DFT results

Task: estimate the ωB97M-V//r2SCAN+rVV10 result for the etch reaction AlF3(s) + CH4(g) → AlF2(CH3)(g) + HF(g) of bulk AlF3 (R-3c) (remark: only r2SCAN+rVV10 has a lab check's verdict).
Answer: overall energy of reaction per atom etched 4.95 eV

Q: What does RPBE//r2SCAN+rVV10 give for the reaction Hf* + 4 F* + 2 pyridine(g) → Hf vacancy + HfF4(py)2(g) (py = pyridine) at a top Hf atom (originally bonded to 6 F) on (100)-oriented HfF₄ surface (surface unit cell of 1.52 nm²) (remark: not checked against measurements)?
A: The overall energy of reaction per atom etched is -0.37 eV.